surface reaction CH3C(CH2)CH2(ads) → tmm(ads) + H(ads) on Mo(111), tmm: trimethylenemethane by harmonic transition-state theory on RPBE//rev-vdW-DF2 => log10 of the rate constant of the forward reaction in s⁻¹ at 200 °C 8.9, log10 of the rate constant of the forward reaction in s⁻¹ at 300 °C 9.5, log10 of the rate constant of the forward reaction in s⁻¹ at 400 °C 9.9, log10 of the site-normalized backward rate constant in s⁻¹ at unit coverages, 300 °C 5.1
the reaction CCHCHCC(CHC)CHO* → CCHCCHO* + CCHCHC* on Ru(10-15) by harmonic transition-state theory on r²SCAN+rVV10//rev-vdW-DF2 (remark: the same calculation in rev-vdW-DF2 missed its lab check on barriers) => log10 of the rate constant of the forward reaction in s⁻¹ at 200 °C 7.6, log10 of the rate constant of the forward reaction in s⁻¹ at 300 °C 8.6, log10 of the rate constant of the forward reaction in s⁻¹ at 400 °C 9.3, log10 of the site-normalized backward rate constant in s⁻¹ at unit coverages, 300 °C 1.2